Simulation summary

Task: estimate the r²SCAN result for Ag2CdGeS4 (Pmn21).
Answer: stiffness matrix element C11 77.1 GPa, stiffness matrix element C12 47.3 GPa, stiffness matrix element C13 40.5 GPa, stiffness matrix element C22 80.8 GPa, stiffness matrix element C23 50.0 GPa and stiffness matrix element C33 99.9 GPa

Task: estimate the r²SCAN result for ZrAuIn (No. 216).
Answer: stiffness matrix element C11 179 GPa, stiffness matrix element C12 89.1 GPa and stiffness matrix element C44 64.7 GPa

Task: estimate the r²SCAN result for ZnInPS (No. 160).
Answer: stiffness matrix element C11 119 GPa, stiffness matrix element C12 46.7 GPa, stiffness matrix element C13 40.2 GPa, stiffness matrix element C33 131 GPa, stiffness matrix element C44 28.1 GPa and stiffness matrix element C14 -10.9 GPa

Task: estimate the r2SCAN+U and HSE06 result for MnCr2GeSe6 (No. 146).
Answer: stiffness matrix element C11 123 GPa, stiffness matrix element C12 49.1 GPa, stiffness matrix element C13 49.1 GPa, stiffness matrix element C33 113 GPa, stiffness matrix element C44 42.5 GPa and stiffness matrix element C14 -5.0 GPa

Q: What does r2SCAN and PBEsol+U give for Cu2FeSiSe4 (No. 121)?
A: The stiffness matrix element C11 is 96.1 GPa, the stiffness matrix element C12 is 64.5 GPa, the stiffness matrix element C13 is 57.8 GPa, the stiffness matrix element C33 is 93.8 GPa, the stiffness matrix element C44 is 38.2 GPa and the stiffness matrix element C66 is 42.8 GPa.

Task: estimate the r2SCAN+rVV10 and r2SCAN result for Ag2CdI4 (No. 121).
Answer: stiffness matrix element C11 21.8 GPa, stiffness matrix element C12 15.1 GPa, stiffness matrix element C13 16.9 GPa, stiffness matrix element C33 22.3 GPa, stiffness matrix element C44 8.2 GPa and stiffness matrix element C66 6.9 GPa

Q: What does r²SCAN give for beta-NaFeO2-type LiGaS2?
A: The stiffness matrix element C44 is 24.9 GPa, the stiffness matrix element C55 is 19.3 GPa and the stiffness matrix element C66 is 27.1 GPa.

Task: estimate the r2SCAN and HSE06 result for Ca7CuPt2O12 (No. 5).
Answer: stiffness matrix element C44 46.3 GPa, stiffness matrix element C55 65.9 GPa, stiffness matrix element C66 62.2 GPa, stiffness matrix element C15 27.4 GPa, stiffness matrix element C25 -2.7 GPa and stiffness matrix element C35 9.2 GPa

Q: What does r²SCAN give for Cd2ZnS3 (No. 44)?
A: The stiffness matrix element C44 is 31.6 GPa, the stiffness matrix element C55 is 31.0 GPa and the stiffness matrix element C66 is 11.9 GPa.

Q: What does r²SCAN give for ordered In0.5Al0.5N (No. 33)?
A: The stiffness matrix element C11 is 298 GPa, the stiffness matrix element C12 is 127 GPa, the stiffness matrix element C13 is 94.8 GPa, the stiffness matrix element C22 is 298 GPa, the stiffness matrix element C23 is 104 GPa and the stiffness matrix element C33 is 323 GPa.

Q: What does r²SCAN give for Ba2(TeO2)(TeO3) (No. 6)?
A: The stiffness matrix element C44 is 14.8 GPa, the stiffness matrix element C55 is 14.8 GPa, the stiffness matrix element C66 is 19.4 GPa, the stiffness matrix element C15 is 3.4 GPa, the stiffness matrix element C25 is 0.1 GPa and the stiffness matrix element C35 is 4.0 GPa.

Q: What does r2SCAN+rVV10 and r2SCAN give for In2(BF4)F (No. 8)?
A: The stiffness matrix element C44 is 9.5 GPa, the stiffness matrix element C55 is 8.3 GPa, the stiffness matrix element C66 is 9.5 GPa, the stiffness matrix element C15 is 0.4 GPa, the stiffness matrix element C25 is -1.3 GPa and the stiffness matrix element C35 is 6.7 GPa.

Task: estimate the r2SCAN+rVV10 and r2SCAN result for CaSb2F12 (No. 5).
Answer: stiffness matrix element C46 -4.7 GPa

Q: What does r2SCAN+rVV10 and r2SCAN give for CdSb2 (No. 33)?
A: The stiffness matrix element C11 is 59.9 GPa, the stiffness matrix element C12 is 30.8 GPa, the stiffness matrix element C13 is 29.8 GPa, the stiffness matrix element C22 is 56.0 GPa, the stiffness matrix element C23 is 33.4 GPa and the stiffness matrix element C33 is 56.7 GPa.

Task: estimate the r²SCAN result for Li2B6O9F2 (No. 9).
Answer: stiffness matrix element C46 -0.5 GPa

Q: What does r2SCAN+rVV10 and r2SCAN give for ordered Cd0.5Zn0.5Se (No. 8)?
A: The stiffness matrix element C46 is 6.7 GPa.

Task: estimate the r²SCAN result for Sm(HCO2)3 (No. 160).
Answer: stiffness matrix element C11 144 GPa, stiffness matrix element C12 75.6 GPa, stiffness matrix element C13 55.3 GPa, stiffness matrix element C33 136 GPa, stiffness matrix element C44 35.2 GPa and stiffness matrix element C14 -9.1 GPa

Task: estimate the r2SCAN+U and HSE06 result for Mn6OF11 (Cm).
Answer: stiffness matrix element C11 172 GPa, stiffness matrix element C12 54.3 GPa, stiffness matrix element C13 97.2 GPa, stiffness matrix element C22 170 GPa, stiffness matrix element C23 55.1 GPa and stiffness matrix element C33 157 GPa

Q: What does r2SCAN+U and HSE06 give for Mn2FeTaO6 (No. 146)?
A: The stiffness matrix element C11 is 316 GPa, the stiffness matrix element C12 is 155 GPa, the stiffness matrix element C13 is 121 GPa, the stiffness matrix element C33 is 245 GPa, the stiffness matrix element C44 is 72.0 GPa and the stiffness matrix element C14 is 10.2 GPa.

Q: What does r²SCAN give for Cu2CdSiSeS3 (No. 8)?
A: The stiffness matrix element C11 is 134 GPa, the stiffness matrix element C12 is 45.7 GPa, the stiffness matrix element C13 is 62.6 GPa, the stiffness matrix element C22 is 127 GPa, the stiffness matrix element C23 is 65.5 GPa and the stiffness matrix element C33 is 95.1 GPa.

Q: What does r²SCAN give for ZnBeSe2 (No. 122)?
A: The stiffness matrix element C11 is 111 GPa, the stiffness matrix element C12 is 54.1 GPa, the stiffness matrix element C13 is 53.6 GPa, the stiffness matrix element C33 is 106 GPa, the stiffness matrix element C44 is 53.8 GPa and the stiffness matrix element C66 is 54.3 GPa.

Q: What does r²SCAN give for CsTaB2O6 (No. 31)?
A: The stiffness matrix element C44 is 5.4 GPa, the stiffness matrix element C55 is 97.9 GPa and the stiffness matrix element C66 is 10.2 GPa.

Task: estimate the r2SCAN+rVV10 and HSE06 result for diaboleite (Pb2Cu(OH)4Cl2).
Answer: stiffness matrix element C11 93.5 GPa, stiffness matrix element C12 26.5 GPa, stiffness matrix element C13 22.2 GPa, stiffness matrix element C33 53.8 GPa, stiffness matrix element C44 11.2 GPa and stiffness matrix element C66 18.1 GPa

Task: estimate the r²SCAN result for Tl4CdV5O15Cl (No. 75).
Answer: stiffness matrix element C11 104 GPa, stiffness matrix element C12 51.2 GPa, stiffness matrix element C13 23.0 GPa, stiffness matrix element C33 26.0 GPa, stiffness matrix element C44 13.4 GPa and stiffness matrix element C66 26.0 GPa